Simulation summary

Within collision theory for hard spheres 5 Å across, the gas-phase formation of SiH$_3$Br and HN(CH$_3$)$_2$ from SiH$_3$N(CH$_3$)$_2$ and HBr by protonolysis (remark: not checked against measurements; no saddle was found, and the real rate may be far lower) is found to have a log10 k$_∞$ at 100 °C (upper limit, k$_∞$ in cm³ molecule⁻¹ s⁻¹) of -9.5, a log10 k$_∞$ at 200 °C (upper limit, k$_∞$ in cm³ molecule⁻¹ s⁻¹) of -9.4, a log10 k$_∞$ at 300 °C (upper limit, k$_∞$ in cm³ molecule⁻¹ s⁻¹) of -9.4 and a log10 k$_∞$ at 400 °C (upper limit, k$_∞$ in cm³ molecule⁻¹ s⁻¹) of -9.3. Within ωB97M-V/C-PCM//B3LYP-D4, the cleavage of the Si–O bond by aqueous OH⁻ in the Si(OH)$_3$-OSi(OH)$_2$F cluster model of SiO$_2$ (with 3 extra explicit water molecules and 1 M etchant, via an associative route) (remark: this method missed its lab check) is found to have a reactant-complex free energy at 25 °C, referenced to the free reactants of -51.9 kJ mol⁻¹, a free energy of TS1 with respect to the isolated reactants at 25 °C (Si–O formation with 2 H transfers) of 21.2 kJ mol⁻¹, a G$_{rel}$ of the intermediate (adduct, 25 °C, separated reactants as reference) of -15.5 kJ mol⁻¹, a Gibbs free energy of TS2 (Si–O bond cleavage) relative to the separated reactants at 25 °C of 4.8 kJ mol⁻¹ and a G$_{rel}$ of the product complex (25 °C, reference: infinitely separated reactants) of -31.5 kJ mol⁻¹. Within DD-PBE0 on HSE06 geometries, Ta on Hf's site next to Y on Hf's site in HfZrO4 (Pc) (polar orthorhombic phase, Hf and Zr in alternate (001) planes, charge +1, spin 1/2, about C1 symmetry, nucleus: Ta with 7 O at 1.93 to 2.20 Å, part of the defect, 4.32 Å from the atom with the most spin) (remark: transition-metal guests' couplings missed their lab check; a lower, rearranged state exists; the PAW potential made test molecules' isotropic parts too large; the isotropic part lacks core polarization) is found to have an isotropic hyperfine coupling constant of ¹⁸¹Ta of 0.43 MHz. Within r2SCAN meta-GGA, HfO$_2$ with the monoclinic P21/c structure, K acceptors on 6.25% of the cation sublattice, O-site vacancies (4.69%) providing charge compensation (zero stress, one Hf$_{30}$K$_2$O$_{61}$ special quasirandom structure (SQS)) (remark: not checked against measurements) is found to have a smallest of the three pseudocubic lattice parameters of 5.112 Å, an intermediate-length cell edge in the pseudocubic setting of 5.206 Å and a largest of the three pseudocubic cell lengths of 5.316 Å. A Pd-on-Al substitution in MgAl$_2$O$_4$ spinel was studied in HSE06 hybrid DFT, where its ZPL position for hole capture by a center of charge -1 equals 3.76 eV, its lattice relaxation energy for hole capture by the -1 charge state equals 1.39 eV, its mean energy of the phonons coupled to hole capture by a centre of charge -1 equals 66 meV, its S (Huang–Rhys, lower bound) for h⁺ capture at q = -1 equals 21.0, its classical barrier height E$_b$ for nonradiative h⁺ capture at q = -1 equals 1.00 eV and its emission maximum assuming radiative hole capture by a center of charge -1 equals 2.36 eV. Within r²SCAN + harmonic transition-state theory, an excess nitrogen atom in a-Ru$_{37}$Ta$_{37}$N$_{26}$ (mean of per-cell values, not corrected for tunneling) (remark: not checked against measurements; exchange with the host's own atoms wasn't searched, and may be easier; for H in metallic glasses such barriers are mostly above the measured ones; a learned potential made the glass; may be off by several orders of magnitude) is found to have a decadic logarithm of the 25 °C diffusion constant in m²/s of -43.4, a decadic logarithm of the 100 °C diffusion constant in m²/s of -36.0 and a decadic logarithm of the 400 °C diffusion constant in m²/s of -22.8. A Ga atom (bonded to 4 O; 3.24 Å from the defect) at an O vacancy holding one H (charge +1; as H on metal; the missing O was bonded to 2 Ga and 1 Zn; nearest metals Zn at 1.9 Å, Ga at 2.0 Å, Ga at 2.5 Å, Ga at 3.1 Å and Ga at 3.2 Å) in amorphous Ga-Zn mixed oxide with a molar Ga-to-Zn ratio of 2:1 was studied in LAK on r²SCAN geometries (remark: such values missed their lab check; a learned potential made the glass), where its nuclear quadrupole coupling constant C_Q of ⁷¹Ga equals 14.6 MHz. Within harmonic transition-state theory on optB88-vdW//rev-vdW-DF2, cyclo[CCHCHCHCH]* + * → cyclo[CCCHCHCH]* + H* on HfN(100) (Hf/N-terminated) (remark: the same calculation in rev-vdW-DF2 missed its lab check on barriers) is found to have a log10 of the forward rate constant in s⁻¹ at 200 °C of -4.5, a log10 of the forward rate constant in s⁻¹ at 300 °C of -1.5, a log10 of the forward rate constant in s⁻¹ at 400 °C of 0.6 and a lg(k$_{rev}$/s⁻¹) at 300 °C, site-normalised, unit coverages of 3.2.